Computed values

Within hybrid DFT (HSE06), the Bi_Sn defect in rutile tin dioxide [P42/mnm, No. 136] (most favourable atomic arrangement for each defect charge) (remark: not checked against measurements) is found to have a variation in defect formation energy with Fermi level at the top of the valence band, charge state +1, isotropic volume change of -1.5% of 55 meV, a variation in defect formation energy with Fermi level at the top of the valence band, charge state +1, isotropic volume change of +1.5% of -54 meV, a formation enthalpy change of the defect in charge state +1 with -2% equibiaxial strain in the (001) plane, Fermi energy at the valence-band edge of 42 meV, a formation enthalpy change of the defect in charge state +1 with +2% equibiaxial strain in the (001) plane, Fermi energy at the valence-band edge of -60 meV, a ΔE^f (q = +1, E_F = E_v, σ ∥ [100], ε = -1%) of 2 meV and a ΔE^f (q = +1, E_F = E_v, σ ∥ [100], ε = +1%) of -8 meV. The (Mg_Zr + Mg_Zr) complex in monoclinic zirconium dioxide (most favourable atomic arrangement for each defect charge) was studied in hybrid DFT (HSE06) (remark: the pair may not be bound; not checked against measurements), where its variation in defect formation energy with Fermi level at the top of the valence band, charge state -4, isotropic volume change of -1.5% equals 96 meV, its variation in defect formation energy with Fermi level at the top of the valence band, charge state -4, isotropic volume change of +1.5% equals -37 meV, its formation enthalpy change of the defect in charge state -4 with -2% equibiaxial strain in the (001) plane, Fermi energy at the valence-band edge equals 432 meV, its formation enthalpy change of the defect in charge state -4 with +2% equibiaxial strain in the (001) plane, Fermi energy at the valence-band edge equals -308 meV, its ΔE^f (q = -4, E_F = E_v, σ ∥ [100], ε = -1%) equals 164 meV and its ΔE^f (q = -4, E_F = E_v, σ ∥ [100], ε = +1%) equals -158 meV. Within hybrid DFT (HSE06), a vanadium atom occupying a Si lattice site adjacent to a Cl atom occupying a C lattice site in 4H-silicon carbide (most favourable atomic arrangement for each defect charge) (remark: the spin is unsure; not checked against measurements) is found to have a variation in defect formation energy with Fermi level at the top of the valence band, charge state +1, isotropic volume change of -1.5% of 328 meV, a variation in defect formation energy with Fermi level at the top of the valence band, charge state +1, isotropic volume change of +1.5% of -324 meV, a formation enthalpy change of the defect in charge state +1 with -2% equibiaxial strain in the (001) plane, Fermi energy at the valence-band edge of 1068 meV, a formation enthalpy change of the defect in charge state +1 with +2% equibiaxial strain in the (001) plane, Fermi energy at the valence-band edge of -930 meV, a change in defect formation energy at -1% strain under uniaxial stress along [100] for charge state +1, most favorable orientation, Fermi level at the VBM of 249 meV and a change in defect formation energy at +1% strain under uniaxial stress along [100] for charge state +1, most favorable orientation, Fermi level at the VBM of -178 meV. The (Sn_In + Cd_In) complex in zinc blende indium phosphide [F-43m, No. 216] (most favourable atomic arrangement for each defect charge) was studied in hybrid DFT (HSE06), where its formation energy relative to the unstrained crystal at -1.5% hydrostatic volume strain, defect charge 0 equals -1 meV, its formation energy relative to the unstrained crystal at +1.5% hydrostatic volume strain, defect charge 0 equals 0 meV, its change in defect formation energy at -2% biaxial strain in the (001) plane, most favorable orientation, charge state 0 equals -6 meV, its change in defect formation energy at +2% biaxial strain in the (001) plane, most favorable orientation, charge state 0 equals -8 meV, its strain-induced shift in formation energy for the lowest-energy defect orientation, uniaxial stress along [110], -1% strain, q = 0 equals -1 meV and its strain-induced shift in formation energy for the lowest-energy defect orientation, uniaxial stress along [110], +1% strain, q = 0 equals -2 meV.